1. bare Co(0001), surface Co atom (bonded to 9 Co, and to Cl of the adsorbate; 0.1 Å above the adsorbate-free surface's top heavy atom; one of 3 alike) beside reacted HCl (split into Cl (on Co) and H (on Co)), coverage 1.19 per nm²: r2SCAN ΔSCF on r2SCAN+rVV10 geometries (remark: its calibration, in a metal, may not carry over; other products may be lower; about the mean of a spin-split line) Co 2p3/2 core-level binding energy (CLBE, Fermi-level reference, aligned to one measured peak) 778.28 eV
2. adsorbate-free CoSi2(111) cut to expose an intact Si-Co-Si sandwich layer, surface Co atom (bonded to 7 Si, and to Cl of the adsorbate; 0.5 Å below the adsorbate-free surface's top heavy atom) beside reacted SiHCl3 (split into Cl2Si (on Co and Si), H (on Si) and Cl (on Co and Si)), areal coverage of 0.91 per square nanometer: RPBE ΔSCF on r2SCAN+rVV10 geometries (remark: its lab check passed, but had no case like this; its calibration, in a metal, may not carry over; other products may be lower) Co 2p3/2 core-level binding energy (CLBE, Fermi-level reference, aligned to one measured peak) 778.31 eV
3. adsorbate-free Ir (111) facet, Co atom (in C6H5CoO; bonded to 6 C, and to 3 Ir of the surface) of the adsorbed product of the step CoCp(CO)2 → Co(C5H5)(CO)* + CO*, areal coverage of 0.98 per square nanometer: RPBE ΔSCF on r2SCAN+rVV10 geometries (remark: its lab check passed, but had no case like this; its calibration, in a metal, may not carry over; the product may have lower forms; less sure for a transition metal in a compound) Co 2p3/2 core-level binding energy (CLBE, Fermi-level reference, aligned to one measured peak) 778.69 eV
4. clean (010)-oriented NiSi surface (Pnma convention, b shorter than a and c), Co atom (bonded to 3 C and N, and to Si and Ni of the surface) of intact adsorbed Co(CO)3(NO), areal coverage of 0.89 per square nanometer: PBEsol ΔSCF on r2SCAN+rVV10 geometries (remark: its lab check passed, but had no case like this; the thin slab distorts; the surface is metastable, as it has a lower form; partly dissociated, with a bond stretched by over 18%; its calibration, in a metal, may not carry over; a bond of the surface opens; less sure for a transition metal in a compound) Co 2p3/2 core-level binding energy (CLBE, Fermi-level reference, aligned to one measured peak) 779.72 eV
5. Ru(0001), with a full layer of H in fcc hollows, Co atom (in C3H2CoNO4; bonded to H, 3 C and N, and to Ru of the surface) of reacted Co(CO)3(NO) (turned into C3HCoNO4 (with H from the slab, on H and Ru)), coverage 0.99 per nm²: PBEsol ΔSCF on r2SCAN+rVV10 geometries (remark: its lab check passed, but had no case like this; its calibration, in a metal, may not carry over; other products may be lower; less sure for a transition metal in a compound) Co 2p3/2 core-level binding energy (CLBE, Fermi-level reference, aligned to one measured peak) 780.07 eV
6. gaseous tris(acetylacetonato)cobalt (Co(acac)3), Co atom (bonded to 6 O), free molecule: PBEsol ΔSCF on r2SCAN+rVV10 geometries (remark: its calibration, in a metal, may not carry over; functionals disagree widely; less sure for a transition metal in a compound) cobalt 2p3/2 ionisation energy referred to the vacuum level and calibrated against one measured line 786.10 eV